DFT results

AuSbTe3 (#12), ISPIN = 1 | r²SCAN+rVV10 | atomic volume: 27.8 A^3/atom
h-W2N3 | DFT (r2SCAN) | E_form: -0.19 eV atom⁻¹
Ga7C (#8) | DFT (r2SCAN) | density: 5.57 g/cc | energy relative to competing phases: 40 meV per atom | cohesive energy (E_coh): 3.40 eV atom⁻¹ | N(E_F): 0.17 per eV per atom
Ti2FeB6 (P6/mmm) | DFT (r2SCAN) | magnetic moment: 0.22 μ_B/atom
Ni3CuAl4 (#123) | the RPA on formation and cohesion (on r²SCAN's orbitals) | compound formation energy from RPA total energies: -0.52 eV atom⁻¹ | RPA cohesive energy: 4.14 eV atom⁻¹
Ca3IrO5 (#2) | r²SCAN+rVV10 | magnetic moment: 0.00 μ_B/atom
ScZn2Ga (#63) | DFT (r2SCAN) | density: 6.15 g/cc | energy relative to competing phases: 50 meV per atom | cohesive energy (E_coh): 2.88 eV atom⁻¹ | N(E_F): 0.40 per eV per atom
GdZn3O4 (P-3m1) | DFT (r2SCAN) | E_form: -1.87 eV atom⁻¹
SrFeSi2O6 (#20) | r²SCAN+U | magnetic moment: 0.00 μ_B/atom
Bi2Mg10Te7(62-1) (#5) | r²SCAN+rVV10 | surface energy: 0.49 J/m²
Ga2GeSb (#122) | DFT (r2SCAN) | relative total energy ΔE in the α-NaFeO2 structure: 186 meV per atom
Cu2Zn2MnSnO6 (#6) | r²SCAN+U | B_0: 139 GPa
GeS2 (#9) | diffusion Monte Carlo on cohesion (with LDA's fixed nodes) | cohesive energy E_coh from diffusion quantum Monte Carlo: 3.45 eV atom⁻¹; vs experimental value: GeS2 (phase not stated): cohesive energy 3.63 eV per atom (heats of formation)
Na2MgIn7(110) (#115) | DFT (r2SCAN) | surface energy: 0.53 J/m²
YFeAl2 (#63), double counting: fixed, bands: r2scan, kelvin: 600 | r²SCAN+DMFT at 600 K with a fixed double counting, paramagnetic | gap in the paramagnetic DMFT spectral function: 0.0 eV | maximum single-axis long-lived local moment of the paramagnetic phase from DMFT: 0.81 μB | highest DMFT-calculated instantaneous local moment along the quantization axis: 1.88 μB
YFe4Al8 (#139) | DFT (r2SCAN) | spin-spiral energy gain over the lowest collinear state: 0.0 meV per magnetic atom | spin-spiral twist rate q: 0 ° per nm | spin-spiral turn angle between the closest neighbors that turn, measured from collinear alignment: 0.00 degrees | proportion of the spin-twist energy penalty cancelled by competing interactions: 10 %
InNbWN4 (#129) | DFT (r2SCAN) | magnetic moment: 0.00 μ_B/atom
Sm2PdGeRu2O12 (#149) | r²SCAN+rVV10 | E_form: -1.94 eV atom⁻¹
Si2O3NH (R3m) | r²SCAN+rVV10 | shear modulus: 28 GPa | elastic modulus: 61 GPa
Sr2Th4H13(101) (#47) | DFT (r2SCAN) | surface energy: 0.86 J/m²
DyPtAu(11-21) (#189), differently terminated | DFT (r2SCAN) | surface energy: 1.22 J/m²
BiPtS3 (#2) | r²SCAN+rVV10 (remark: the magnetic order is undecided) | maximum magnetic moment on an individual atom: 0.17 μB | μ_0M_s: 0.00 T | magnitude of the spin polarization at the Fermi level: 0.00 % | energy advantage of parallel spin alignment over the best alternative arrangement: -2 meV per magnetic atom
Rh4Sb3As (#6) | DFT (r2SCAN) | atomic volume: 17.9 A^3/atom
monoclinic CaC2-III(111) | DFT (r2SCAN) | valence band maximum below the vacuum level: 5.37 eV